Simulation summary

| formula | case | method | remark | Voronoi spin population of the atom [electrons] |
|---|---|---|---|---|
| β-Si3N4 | Ge substitutional on N (Ge_N), charge 0, spin 1/2, on the N site with 3 Si at a mean 1.73 Å, about C3h symmetry, nucleus: Si with 4 N at 1.74 to 1.76 Å, 3.37 Å from the atom with the most spin, mean of 6 alike | DD-PBE0 on HSE06 geometries | this charge is never the stable one | 0.002 |